Calculated properties

Si2N2O (space group Cmc21), Bi on Si's site, charge 0, spin 1/2, about C1 symmetry, nucleus: Si with 1 O at 1.63 Å and 3 N at 1.72 to 1.73 Å, 1.63 Å from the atom with the most spin; DFT-HSE06 (remark: the isotropic part lacks core polarization); isotropic hyperfine constant a(²⁹Si) 15.5 MHz; ²⁹Si dipolar hyperfine coupling T (A∥ = a_iso + 2T) -0.95 MHz
β-Si3N4 (space group P63/m), Se on N's site, charge -2, spin 1/2, on the N site with 3 Si at a mean 1.74 Å, about C1 symmetry, nucleus: Si with 4 N at 1.69 to 1.75 Å, 5.53 Å from the atom with the most spin; PBEsol on HSE06 geometries (remark: this charge is never the stable one); net unpaired spin inside the atomic Voronoi polyhedron 0.006 electrons
alpha-quartz SiO2 (space group P3_221, #154), interstitial B atom (B_{i}), spin state with total moment 0 μB for defect charge +1 and 1 μB for defect charge 0, metastable form of the defect at charge +1; DFT-HSE06 (remark: one charge is never the lowest (negative U)); configuration coordinate displacement ΔQ for the +1/0 transition 4.22 amu^½ Å; maximum atomic displacement between charge states +1 and 0 0.51 Å
HI* dissociation into H* and I* on F-covered Rh(111) (11.9 F atoms nm⁻²), 1.01 nm² surface supercell; r2SCAN+rVV10//rev-vdW-DF2 (remark: the same calculation in rev-vdW-DF2 missed its lab check on clean surfaces' barriers; no saddle, as the path falls straight to the products; the slab's lower magnetic state isn't used); energy at the proposed path's maximum minus that of the non-interacting adsorbed products 0.63 eV
[WF5(OH)]- (solvent: water), six-coordinate octahedral, total spin 1/2; ωB97M-V/SMD//B3LYP-D4 with no outer waters; lowest W–F Wiberg bond index 0.54; max. WBI(W–F) 0.72; Wiberg bond order of the W–hydroxide bond 0.87
zincblende BN, interstitial W atom (W_{i}), charge-neutral; HSE06 (partly with r2SCAN force constants) + T-matrix and Boltzmann transport (remark: the same calculation in r2SCAN missed its lab check; from a small supercell, whose images affect the defect strongly); κph (T = 300 K, n_def = 1 × 10¹⁷ cm⁻³) 890 W/mK; κph (T = 300 K, n_def = 1 × 10¹⁸ cm⁻³) 800 W/mK; phonon contribution to the thermal conductivity at room temperature with 1 × 10¹⁹ defects per cm³ 495 W/mK; κ_latt(300 K) at a defect concentration of 1×10²⁰ cm⁻³ 155 W/mK
Bi_i in amorphous La2O3, total cell charge +3, mean over cells of the lowest-energy site; DFT-r2SCAN (remark: this method missed its lab check; a learned potential made the glass); distance from Bi to its nearest neighbor 2.08 Å
bare Ir(111), ordered monolayer of the carboxylic acid C8H8O2 (R-COOH → RCOO* + ½ H2, R = benzyl), 3.93 molecules per nm², 2 per cell; BEEF-vdW on rev-vdW-DF2 geometries (remark: not checked against measurements; a thicker slab probably binds a little more strongly); monolayer formation energy per molecule from the uncoated substrate and the vapor (negative values favorable) -0.78 eV